Calculated properties

When the Si-Si pair (SiHf–SiHf) in polar orthorhombic HfO$_2$ (space group Pca2$_1$, no. 29) (charge -1, spin 1/2, about C1 symmetry, nucleus: O with 1 Si at 1.65 Å and 2 Hf at 2.19 to 2.21 Å, 1.65 Å from the atom with the most spin) is calculated with HSE06 hybrid DFT (remark: this charge is never the stable one; the electron may be partly the host's own), the principal component of A(¹⁷O) with the smallest absolute value is -58.7 MHz, the ¹⁷O A-tensor eigenvalue of intermediate magnitude is -59.9 MHz, the ¹⁷O principal hyperfine coupling constant (largest in magnitude) is -95.3 MHz and the core spin-polarisation contribution to A$_{iso}$(¹⁷O) is 8.50 MHz. When the gas-phase ion-pair formation e⁻ + Pt(MeCp)Me2(NH2) → Pt(MeCp)Me2⁺ + NH2⁻ + e⁻ is calculated with r²SCAN-D4//ωB97X-D3(BJ) (remark: not checked against measurements), the thermochemical reaction threshold ΔE(0 K) is 8.13 eV. When a Hg atom occupying a Si lattice site (HgSi) in 4H-SiC (space group P6$_3$mc, no. 186) (4H polytype, charge 0, spin 1, on the hexagonal site of Si, about Cs symmetry, nucleus: Si with 4 C at 1.85 to 1.89 Å, 1.85 Å from the atom with the most spin, mean of 4 alike) is calculated with HSE06 hybrid DFT, the spin density integrated over the atom's Voronoi cell is 0.005 electrons, the N$_s$↑ − N$_s$↓ in the atom's PAW sphere is -0.002 electrons, the atomic p spin population ρ$_p$ (PAW sphere) is -0.005 electrons and the d-projected spin magnetization within the atom's PAW sphere is 0.008 electrons. When the band of the symmetric N-H stretch of NH2 bonded to Si (one mode per cell) at the reacting site after the step N-H* + HfI4 → N-HfI3* + HI on β-Si$_3$N$_4$(0001) with surface densities of 6.0 nm⁻² for NH$_2$ and 6.0 nm⁻² for NH (simulation cell of 1.5 nm²) is calculated with r²SCAN+rVV10 (remark: not checked against measurements; the product may have lower forms), the absolute IR intensity A per cell (E-field perpendicular to the surface) is 2.5 km/mol. We ran r2SCAN meta-GGA on Mn on the Ti sublattice at the (131) twin in C54 TiSi$_2$ (solute loading 2.74 atoms nm⁻², a the shortest axis, c the longest) and found that its shortest Mn-Si contact is 2.42 Å, its Bader partial charge on the Mn solute is 0.24 e and its grain boundary expansion relative to the clean boundary, measured along the boundary normal is 0.01 Å. When wurtzite AlN with Ti replacing Al at the 180° domain wall on (10$\bar{1}$0) (IDB*-type inversion domain wall (zigzag), defect in the +1 charge state, areal defect density 1/185 Å⁻², flat-wall migration) is calculated with r²SCAN on r²SCAN+rVV10 geometries (remark: not checked against measurements), the ΔE‡ for motion of the undefected domain wall, same area of wall is 6.017 eV. We ran r2SCAN meta-GGA on Ru-doped Σ5 (210)[001] symmetric tilt grain boundary of bcc W (W substitutional site, 1.0 Å off the boundary plane, 1 solute/0.90 nm²) (remark: this method missed its lab check) and found that its impurity segregation energy with respect to the substitutional position in bulk W (negative = attractive) is -1.29 eV. We ran r²SCAN on HSE06 geometries on a Re atom occupying an Al lattice site (ReAl) in AlN (aluminum nitride) (charge +2, spin 1, about C3v symmetry, nucleus: N with 3 Al at 1.96 Å and 1 Re at 1.97 Å, 1.97 Å from the atom with the most spin) (remark: in a test radical the isotropic part was over 25% off the all-electron value) and found that its isotropic hyperfine parameter A$_{iso}$ of ¹⁴N is 1.68 MHz and its ¹⁴N anisotropic hyperfine constant b (A∥ = a + 2b) is -1.81 MHz. When the reactant complex of the gas-phase oxidative addition Ru(CH2CHCH2)2 + CH3OH → RuH(CH2CHCH2)2(CH3O) (singlet) is calculated with r²SCAN-D4//ωB97X-D3(BJ) (remark: not checked against measurements), the enthalpy relative to the separated reactants at 298 K is -67.5 kJ/mol. When the encounter complex for gas-phase conversion of IrF$_6$ and Ga(CH$_3$)$_3$ into Ir(CH$_3$)F$_5$ and Ga(CH$_3$)$_2$F by ligand exchange (spin multiplicity 4) is calculated with PBE0-D3(BJ)//ωB97X-D3(BJ) (remark: not checked against measurements; strong spin-orbit coupling is left out), the enthalpy relative to the separated reactants at 298 K is -144.2 kJ/mol. When the B-Li pair (BMg–LiMg) in MgO (magnesium oxide) (charge -1, spin 1/2, about Cs symmetry, nucleus: O with 1 B at 1.58 Å and 5 Mg at 2.08 to 2.36 Å, 1.58 Å from the atom with the most spin) is calculated with HSE06 hybrid DFT, the ¹⁷O Fermi contact term is -67.6 MHz, the A$_{dip}$(¹⁷O) (A∥ = A$_{iso}$ + 2A_dip) is -5.52 MHz, the quadrupolar coupling constant χ of oxygen-17 is -4.42 MHz, the quadrupole asymmetry parameter is 0.07, the spin density integrated over the atom's Voronoi cell is 0.043 electrons and the N$_s$↑ − N$_s$↓ in the atom's PAW sphere is 0.007 electrons. We ran r²SCAN+rVV10 on the band of the antisymmetric N-C stretch of CH3 bonded to N (mixed with the rock of CH3 bonded to N; the higher in wavenumber of 2 such; one mode per cell) at the reacting site after the step O-SiMe3* + ZrCp(NMe2)3 → O-Zr(C5H5)(NMe2)2* + SiMe3(NMe2) (earlier: SiMe3(NMe2) binds at O-H and loses NMe2 as HNMe2) on α-cristobalite SiO$_2$(101) slab bearing 4.9 single silanols (≡Si-OH) per square nanometer of surface (simulation cell of 1.6 nm²) (remark: such values missed their lab check in r2SCAN+rVV10; the product may have lower forms) and found that its ω$_{harm}$ is 1181 1/cm. When a Si DB backed by three Si atoms near the Si(001)/HfO$_2$ interface (0.6 Å into the Si from interface 1, the upper (001) face of Si against HfO2, total charge 0, reaction: Si-F + H2O → Si-OH + HF) is calculated with r2SCAN meta-GGA (remark: one path at one site in one model; the bonds that change differ from those named; an end point may not be fully relaxed; the path dips below its end; not checked against measurements), the reverse activation energy is 0.44 eV and the energy difference between final and initial states, E$_f$ − E$_i$ is 0.48 eV. We ran B3LYP-D4/C-PCM with no outer waters on the uncharged aqueous species [Ag(C$_2$HO$_4$)(H$_2$O)$_2$] (distorted T-shaped, singlet, ligand bound by 1 carboxyl O, protonated at carboxyl O; ligand, in any protonation state: oxalate) and found that its O–H bond length of the H with the most positive partial charge is 0.971 Å, its zero-point energy correction is 223.7 kJ/mol and its Ag coordination number is 3. We ran r²SCAN+rVV10 on the reaction O-H* + Sn(dmamp)2 → O-Sn(dmamp)* + Hdmamp (first ligand exchange; dmamp = 1-dimethylamino-2-methyl-2-propoxo) on hydroxylated rutile-SnO$_2$(110) carrying 4.7 terminal OH nm⁻² and 4.7 bridging OH nm⁻² (surface supercell of 1.29 nm²) (remark: sensitive to the slab's thickness) and found that its zero-point vibrational contribution to ΔE$_{ads}$ in the pre-reaction state is 0.02 eV and its zero-point correction to ΔE$_{rxn}$, from the separated reactants to the separated products is 0.01 eV. When the reaction Zr* + F* + SiCl4(g) → ZrCl* + SiFCl3(g) at a top Zr atom (originally bonded to 6 F; already out on the surface, 6.4 Å from its lattice site) on fluorinated monoclinic ZrO$_2$($\bar{1}$11) surface at a F coverage of 18.0 nm⁻² (for a reconstructed variant of the surface, lateral cell area 1.33 nm²) is calculated with r²SCAN+rVV10 (remark: not checked against measurements; the surface has many rebuilt forms, and lower ones may exist; the surface is metastable, as it has a lower form), the reaction energy of the ligand uptake step is -0.32 eV. When a Mn atom occupying a Ga lattice site (MnGa) in monoclinic InGaZnO$_4$ (indium gallium zinc oxide) (space group P2/m, no. 10) (Ga and Zn ordered in rows, charge -1, spin 5/2, about Cs symmetry, nucleus: Mn with 5 O at 2.06 to 2.27 Å, part of the defect and with the most spin) is calculated with r²SCAN on HSE06 geometries (remark: transition-metal guests' couplings missed their lab check; the orbital term is left out, and may be large), the isotropic ⁵⁵Mn HFC a$_{iso}$ is -119 MHz and the uniaxial hyperfine parameter b of manganese-55 (defined by A∥ = a + 2b) is 0.83 MHz. When the Ga-Si pair (GaAl–SiAl) in alpha-Al$_2$O$_3$ (charge +1, atom: Ga with 6 O at 1.88 to 2.18 Å, part of the defect) is calculated with PBEsol ΔSCF on r²SCAN geometries (remark: such values missed their lab check, which had only other elements), the Ga 2p core-level shift with respect to Ga_Al in the 0 charge state is 0.44 eV. When interstitial Cu in Pb2ZrTiO6 (space group R3m) is calculated with DD-RSH-CAM (remark: a lower state may be missing; less sure for a partly filled d or f shell; a charge may not be stable; this method missed its lab check), the (3+/2+) defect level above the top of the valence band is 0.07 eV. We ran rev-vdW-DF2 on an ordered monolayer of the alcohol C4H10O (R-OH → RO* + ½ H2, R = butyl) on clean Pt(111) (3.75 × 10¹⁴ molecules/cm², 1 per cell) (remark: this kind of calculation missed its lab check) and found that its film thickness from the topmost atom of the uncoated substrate to the topmost atom of the monolayer, ignoring hydrogen is 4.7 Å. We ran r2SCAN meta-GGA on Mo3Al (space group Pm-3n) (Cr3Si-type structure, in shear on (011) along [100], other stresses relaxed) and found that its energy increase ΔE relative to the unsheared crystal at 21% shear strain is 217.0 meV atom⁻¹, its energy increase ΔE relative to the unsheared crystal at 24.5% shear strain is 287.7 meV atom⁻¹, its energy increase ΔE relative to the unsheared crystal at 28% shear strain is 363.8 meV atom⁻¹, its energy increase ΔE relative to the unsheared crystal at 31.5% shear strain is 443.0 meV atom⁻¹ and its energy increase ΔE relative to the unsheared crystal at 35% shear strain is 521.4 meV atom⁻¹. We ran G0W0@ωB97X-D3(BJ)//ωB97X-D3(BJ) on gaseous SiPh (name: phenylsilicon) (remark: not checked against measurements) and found that its binding energy of occupied level 1, counted from the highest, with levels of like energy grouped is 7.0 eV, its binding energy of occupied level 2, counted from the highest, with levels of like energy grouped is 9.3 eV, its binding energy of occupied level 3, counted from the highest, with levels of like energy grouped is 9.6 eV, its binding energy of occupied level 4, counted from the highest, with levels of like energy grouped is 9.7 eV, its binding energy of occupied level 5, counted from the highest, with levels of like energy grouped is 12.4 eV and its binding energy of occupied level 6, counted from the highest, with levels of like energy grouped is 12.8 eV. When Ru thermal ALD on Ru(10$\bar{1}$1) with Ru(dmpd)2 as precursor and H$_2$ as co-reactant (doses: 10 Pa for 2 s then 100 Pa for 10 s, with 5 s purges, dmpd: 2,4-dimethylpentadienyl) is calculated with a mean-field microkinetic model on RPBE//rev-vdW-DF2 (worse than guessing on published processes) (remark: this model missed its lab check; the model has no sink for the precursor's carbon, so any that stays limits growth; no growth of Ru; that may be false, as this functional puts deposition too far uphill), the net per-cycle Ru growth at 100 °C is 0.00 atoms/nm², the net per-cycle Ru growth at 200 °C is 0.00 atoms/nm², the net per-cycle Ru growth at 300 °C is 0.00 atoms/nm² and the net per-cycle Ru growth at 400 °C is 0.00 atoms/nm². We ran r²SCAN+rVV10 on the reaction Ge-Se + NH3 → Ge-NH2 + H-Se of one molecule with one Ge-Se bond in GeSe$_2$ glass (at the TS for cleavage of one typical Ge–Se bond (length 2.35 Å, Ge–Se–Ge angle 107°, Ge center bound to 4 Se, departing Se to 2 Ge)) (remark: a learned potential made the glass; the highest of 2 saddles) and found that its QTAIM charge of the attacked Ge center is 1.24 e, its Bader charge on the leaving Se atom is -0.42 e, its Bader charge q of the N from the incoming molecule is -1.31 e and its net Bader charge on the transferring H is 0.21 e.